Simulation summary

According to harmonic transition-state theory on RPBE//rev-vdW-DF2, the dissociation of adsorbed CH₃OH into adsorbed CH₂OH and H on Rh(100) has a log10(k1/s⁻¹), forward step, T = 200 °C of 5.6, a log10(k1/s⁻¹), forward step, T = 300 °C of 6.6, a log10(k1/s⁻¹), forward step, T = 400 °C of 7.4, a log10 kb (s⁻¹ per site, unit coverages) at 300 °C of 6.7 and a reactive sticking coefficient at 300 °C (log10) of -8.9.
According to harmonic transition-state theory on r²SCAN+rVV10//rev-vdW-DF2, TaI* → Ta* + I* bond scission on Al-terminated Al₃Ta (110) pre-covered with 17.2 Al nm⁻² (1.4 nm² cell) (remark: the same calculation in rev-vdW-DF2 missed its lab check on clean surfaces' barriers; the surface itself rearranges; an adsorbed state may be short-lived; the barrier may be far too high, as the path may not begin at the reactant's lowest pose; only an estimate, as no saddle converged) has a log10(k1/s⁻¹), forward step, T = 200 °C of 3.0, a log10(k1/s⁻¹), forward step, T = 300 °C of 4.8 and a log10(k1/s⁻¹), forward step, T = 400 °C of 6.1.
At the harmonic transition-state theory on RPBE//rev-vdW-DF2 level, the reaction Al(Me-amd)Cl2* → Al(Me-amd)Cl* + Cl* on Al/Cu-terminated η2-CuAl(001) (axes b < c < a) (Me-amd: N,N'-dimethylacetamidinate) shows a log10(k1/s⁻¹), forward step, T = 200 °C of 7.5, a log10(k1/s⁻¹), forward step, T = 300 °C of 8.3, a log10(k1/s⁻¹), forward step, T = 400 °C of 8.9, a log10 kb (s⁻¹ per site, unit coverages) at 300 °C of 5.8 and a reactive sticking coefficient at 300 °C (log10) of -7.1.
At the harmonic transition-state theory on rev-vdW-DF2 level, the reaction (CH3)2NNH2* → N(CH3)2* + NH2* on Ru(0001) precovered with 1.3 cod per nm² (1.59 nm² cell, cod: 1,5-cyclooctadiene) (remark: this method missed its lab check on clean surfaces' barriers; may be too fast, as any rise to the separated fragments isn't counted) shows a log10(k1/s⁻¹), forward step, T = 200 °C of 10.9, a log10(k1/s⁻¹), forward step, T = 300 °C of 11.3 and a log10(k1/s⁻¹), forward step, T = 400 °C of 11.6.
According to harmonic transition-state theory on RPBE//rev-vdW-DF2, the reaction MoI₄* + Si* → MoI₃* + SiI* on Mo(110) precovered with 10.7 Si per nm² (1.12 nm² cell) (remark: an adsorbed state may be short-lived; a lower path, on which other bonds change too, may exist; may be too fast, as any rise to the separated fragments isn't counted) has a log10 of the forward reaction rate per site in s⁻¹ at unit coverages and 200 °C of 5.4, a log10 of the forward reaction rate per site in s⁻¹ at unit coverages and 300 °C of 6.6 and a log10 of the forward reaction rate per site in s⁻¹ at unit coverages and 400 °C of 7.4.
At the harmonic transition-state theory on r²SCAN+rVV10//rev-vdW-DF2 level, the reaction Al(CH3)2Cl2* + Cu* → Al(CH3)Cl2* + Cu(CH3)* on Al/Cu-terminated θ-CuAl2(101) (remark: the same calculation in rev-vdW-DF2 missed its lab check on barriers; a lower path, on which other bonds change too, may exist) shows a log10 of the forward reaction rate per site in s⁻¹ at unit coverages and 200 °C of -0.7, a log10 of the forward reaction rate per site in s⁻¹ at unit coverages and 300 °C of 1.7, a log10 of the forward reaction rate per site in s⁻¹ at unit coverages and 400 °C of 3.4 and a log10 kb (s⁻¹ per site, unit coverages) at 300 °C of -0.6.
According to harmonic transition-state theory on RPBE//rev-vdW-DF2, the reaction Zr(N(CH3)2)2(Cp)* → Zr(N(CH3)2)2* + (Cp)* on Al-terminated D023-ZrAl3(110) (remark: the saddle has no imaginary mode on a rigid slab) has a log10(k1/s⁻¹), forward step, T = 200 °C of -9.5, a log10(k1/s⁻¹), forward step, T = 300 °C of -5.4, a log10(k1/s⁻¹), forward step, T = 400 °C of -2.5 and a log10 kb (s⁻¹ per site, unit coverages) at 300 °C of -3.7.
At the harmonic transition-state theory on r²SCAN+rVV10//rev-vdW-DF2 level, the elementary step Ni(CO)₄* → Ni(CO)₃* + CO* on NiAl(110) (Al/Ni termination) precovered with 4.3 CO per nm² (0.94 nm² cell) (remark: the same calculation in rev-vdW-DF2 missed its lab check on clean surfaces' barriers; an adsorbed state may be short-lived; it may split as it lands; may be too fast, as any rise to the separated fragments isn't counted) shows a log10(k1/s⁻¹), forward step, T = 200 °C of 12.4, a log10(k1/s⁻¹), forward step, T = 300 °C of 12.4 and a log10(k1/s⁻¹), forward step, T = 400 °C of 12.3.
According to harmonic transition-state theory on optB88-vdW//rev-vdW-DF2, the reaction Ir(CH2CHCHCH2)(Cp)* → Ir(cyclo[CCHCHCHCH])(CH2CHCHCH2)* + H* on Ir(211) precovered with 5.5 H per nm² (1.82 nm² cell) (remark: the same calculation in rev-vdW-DF2 missed its lab check on clean surfaces' barriers; may be too fast, as any rise to the separated fragments isn't counted) has a log10(k1/s⁻¹), forward step, T = 200 °C of 4.5, a log10(k1/s⁻¹), forward step, T = 300 °C of 5.8, a log10(k1/s⁻¹), forward step, T = 400 °C of 6.7 and a base-10 logarithm of the reaction probability per incident gas molecule at 300 °C, if not blocked by the layer of 0.0.
At the harmonic transition-state theory on optB88-vdW//rev-vdW-DF2 level, the reaction SiH4* + F* → SiH3* + HF* on Ru/Si-terminated CsCl-type RuSi(110) precovered with 12.3 F per nm² (0.97 nm² cell) (remark: the same calculation in rev-vdW-DF2 missed its lab check on clean surfaces' barriers; the surface itself rearranges; the layer rearranges into a lower form than its reference; an adsorbed state may be short-lived; only a state on top of the layer, and a chemisorbed one may have been missed; it may split as it lands; the layer has a lower arrangement that the search missed; may include a further rebuilding of the surface) shows a log10 of the forward reaction rate per site in s⁻¹ at unit coverages and 200 °C of -7.7, a log10 of the forward reaction rate per site in s⁻¹ at unit coverages and 300 °C of -4.5 and a log10 of the forward reaction rate per site in s⁻¹ at unit coverages and 400 °C of -2.2.
At the harmonic transition-state theory on rev-vdW-DF2 level, SiH₃Cl(ads) → SiH₂Cl(ads) + H(ads) on NbSi₂(101̄2) (Si termination, I precoverage 5.2 nm⁻²) (1.53 nm² cell) (remark: this method missed its lab check on clean surfaces' barriers; the saddle has no imaginary mode on a rigid slab; the layer rearranges into a higher form than its reference, and a lower one may exist; getting through the layer probably has a higher barrier) shows a log10(k1/s⁻¹), forward step, T = 200 °C of 10.5, a log10(k1/s⁻¹), forward step, T = 300 °C of 10.6, a log10(k1/s⁻¹), forward step, T = 400 °C of 10.6, a log10 kb (s⁻¹ per site, unit coverages) at 300 °C of 7.6 and a base-10 logarithm of the reaction probability per incident gas molecule at 300 °C, if not blocked by the layer of -1.1.
At the harmonic transition-state theory on r²SCAN+rVV10//rev-vdW-DF2 level, the reaction SiF2N(CH3)2* → SiFN(CH3)2* + F* on Si/Ti-terminated C54-TiSi2(131) (axes a < b < c) (remark: the same calculation in rev-vdW-DF2 missed its lab check on barriers) shows a log10(k1/s⁻¹), forward step, T = 200 °C of 11.7, a log10(k1/s⁻¹), forward step, T = 300 °C of 11.9, a log10(k1/s⁻¹), forward step, T = 400 °C of 12.0 and a log10 kb (s⁻¹ per site, unit coverages) at 300 °C of 8.0.